DFT results

According to r²SCAN, an O atom (neighbours Ga at 1.88 Å (which has 3 O), Ga at 1.89 Å (4 O), In at 2.20 Å (5 O); 2.45 Å from the defect) at an O vacancy (charge +1; the missing O was bonded to 2 In and 2 Ga; nearest metals Ga at 1.9 Å, In at 2.1 Å, Ga at 2.5 Å, In at 2.6 Å and Ga at 3.4 Å) in low-density a-InGaZnO₄ model with ρ = 5.53 g·cm⁻³ (remark: a learned potential made the glass; this form is never the stable one in HSE06) has a net s spin on the atom (in its PAW sphere) of 0.005 electrons and a net p spin on the atom (in its PAW sphere) of 0.046 electrons.